Formula	Symmetry	System	Theory	Result
TiHfCN	R3m	neutral N-on-C antisite, 28-atom cell, from the pure elements	PET-OMat-S (machine-learned potential)	formation energy E$_{f}$ -1.7 eV
ordered Zr$_{0.5}$Ti$_{0.5}$N	P$\bar{6}$m2, no. 187	(11$\bar{2}$0) facet, d$_{slab}$ = 9.1 Å	GGA-PBEsol	computed band gap 0.0 eV